Within DFT-r2SCAN, Mo2 Re1 V1 (Fm-3m) is found to have an enthalpy of formation of -0.16 eV atom⁻¹.

MoTe2 (P63/mmc) was studied in DFT-HSE06, where its assured m*_DOS,h (HSE06) equals 1.46 mₑ and its average in-plane hole effective mass (HSE06) equals 0.94 mₑ.

Cr2 Na1 O8 Tl1 (I-4) was studied in DFT-r2SCAN, where its D_calc equals 5.38 g cm⁻³, its energy above the lowest-energy combination of other phases equals 43 meV atom⁻¹ and its E_coh equals 4.35 eV atom⁻¹.

Within r2SCAN, of the electrons alone, BaCu2S2 (P-3m1) is found to have a birefringence of 0.196 and a refractive index of 2.885.